Simulation summary

ZrTaAlC (P$\bar{6}$m2) was studied in r2SCAN, where its bulk resistivity at room temperature equals 39.5 micro-ohm cm.
Cs$_{2}$PtS$_{2}$ (Immm) was studied in MACE-MPA-0+D3(BJ) (machine-learned potential), where its lowest zone-center optical phonon frequency (negative if imaginary) equals 38.44 cm-1.
Within PET-OMat-S (machine-learned potential), MgZn2Te3 (Cmc21) is found to have an average κ$_{L}$ at room temperature of 7.837 W/mK and a Tr(κ$_{L}$)/3 at room temperature with zero isotopic mass variance of 8.039 W/mK.
In experiments on VO2 (low-temperature phase, P21/c), the highest zone-centre phonon is 710 cm⁻¹ (infrared-active, E perpendicular to a_m, infrared spectroscopy). Within HSE06, rutile VO$_{2}$ (remark: without LO-TO splitting) is found to have a highest optical phonon frequency at Γ of 795 cm-1.
gamma-InSe (R3m) (-3% uniaxial strain along [1-100], other dimensions held) was studied in r2SCAN+D3(BJ), where its lowest zone-center optical phonon frequency (negative if imaginary) equals 40.37 cm-1.
As measured, WS2 (P63/mmc) has a = 3.145, c = 12.25 Å (molybdenite) and a density of 7.5 g/cm³ (hexagonal, 298 K). Within HSE06+D3, tungstenite (WS$_{2}$) (P6$_{3}$/mmc) is found to have a cell parameter a of 3.144 Å, a unit-cell edge length c of 12.58 Å, a calculated density of 7.648 g/cm3, an average nearest-neighbour interatomic distance of 2.391 Å, a shortest S–neighbor distance in the first coordination shell of 2.391 Å and a longest S bond length in the first coordination shell of 2.391 Å.
Within HSE03, Sn$_{3}$Si$_{6}$C (Imm2) (under 1 GPa pressure) is found to have a computed E$_{gap}$ of 0.00 eV.
Within r2SCAN, Sc$_{2}$PdCuAl$_{4}$ (Amm2) is found to have a heat of formation of -0.67 eV per atom.
Cd$_{6}$S$_{2}$TeSe$_{3}$ (Cm) was studied in Stillinger-Weber (force field), where its B$_{0}$ equals 54 GPa.
Within r2SCAN, K3RbBeAs2 (R3m) (remark: doubtful) is found to have a hole conductivity effective mass (directional harmonic mean) of 2.559 m₀.
ordered CaSe$_{0.8}$Te$_{0.2}$ (I4/m) was studied in HSE06, where its elastic constant C$_{13}$ equals 18.74 GPa, its elastic constant C$_{33}$ equals 104.7 GPa, its elastic constant C$_{44}$ equals 26.36 GPa, its isotropic Poisson ratio (VRH) equals 0.224, its longitudinal sound speed in the polycrystalline material equals 4.832 km/s and its aggregate shear-wave velocity V$_{S}$ equals 2.882 km/s.
Ca$_{2}$Rh$_{3}$Sb (R$\bar{3}$m) (lattice fixed to that of Ca$_{2}$Rh$_{3}$As) was studied in HSE06, where its DOS near E$_{F}$ (about ±0.2 eV) equals 0.382 states/eV per atom.
In the lab, HfSi (Pnma) shows a formation enthalpy of -142 kJ/mol, or -0.737 eV/atom (298 K). Within SevenNet-l3i5 (machine-learned potential), HfSi (Cmcm) is found to have a heat of formation of -0.83 eV per atom.
Within PET-OMat-S (machine-learned potential), Ta5Mo2 (R-3m) is found to have a volume per atom of 17.4 Å^3/atom.
Within mBEEF, MoFe$_{2}$InN (P4/mmm) is found to have a net spin moment of 0.81 μ_B/atom.
Within AM05, HfZrTi$_{4}$ (Immm) is found to have a DOS near E$_{F}$ (about ±0.4 eV) of 1.116 states/eV per atom.